Rb2LiYBr6 elpasolite (space group Fm-3m) by r2SCAN+rVV10 => formation energy -2.0 eV per atom
triclinic Rb2CuP3S9 (space group P1) by r2SCAN => formation energy -0.6 eV per atom
gamma-CuI (space group F-43m) by r2SCAN+D4 => formation energy -0.2 eV per atom; vs measured: formation enthalpy -67.8 kJ/mol (298.15 K)
orthorhombic CsTbSiS4 (space group P212121) by r2SCAN+rVV10 => formation energy -1.7 eV per atom
hexagonal intermetallic Pt2CdBi (space group P-6m2) by r2SCAN => formation energy -0.3 eV per atom
orthorhombic TiOF (space group Pca21) by r2SCAN+U => formation energy -3.4 eV per atom
PdTiF6 (space group R-3) by PBE => formation energy -2.5 eV per atom
orthorhombic CaH(NH2) (space group Pnma) by r2SCAN => formation energy -0.6 eV per atom
monoclinic manganese rhodium oxide (Mn2RhO6) (space group C2/m) by r2SCAN+U => formation energy -1.5 eV per atom
α-ReO2 by r2SCAN => formation energy -1.6 eV per atom; vs measured: formation enthalpy -432.6 kJ/mol (monoclinic, 298 K)
cubic Cs6BrCl (space group Fm-3m) by r2SCAN+rVV10 => formation energy -1.0 eV per atom
tetragonal CsCr2NS2 (space group P4/mmm) by PBE => formation energy -0.7 eV per atom
monoclinic KB2PO6 (space group Cc) by r2SCAN => formation energy -2.5 eV per atom
cubic barium osmium hydride (Ba2OsH6) (space group Fm-3m) by r2SCAN+rVV10 => formation energy -0.7 eV per atom
pyrite-type PtP2 (space group Pa-3) by PBE => formation energy -0.7 eV per atom
Cr2P2O7 (space group C2/m) by r2SCAN+U+rVV10 => formation energy -2.3 eV per atom
rhombohedral potassium cadmium arsenide (K4CdAs2) (space group R-3m) by r2SCAN => formation energy -0.6 eV per atom
monoclinic iridium osmium rhenium oxide (Ir2Os3ReO12) (space group P2/m) by PBEsol => formation energy -1.0 eV per atom
tetragonal yttrium platinum silicide (Y3Pt4Si4) (space group P-4m2) by r2SCAN => formation energy -1.2 eV per atom
La8(CN2)11I2 (space group C2/m) by r2SCAN+rVV10 => formation energy -1.0 eV per atom
trigonal Rb2Sr2Te2O9 (space group P-3m1) by r2SCANh => formation energy -1.9 eV per atom
tetragonal intermetallic NiCu2Zn (space group P4/mmm) by PBE => formation energy -0.1 eV per atom
tetragonal manganese iron iridium boride (Mn2Fe2Ir4B) (space group P4/mmm) by r2SCAN => formation energy -0.2 eV per atom
monoclinic thulium nickel boride (TmNi2B2) (space group C2/c), spin polarization neglected by PBE => formation energy -0.6 eV per atom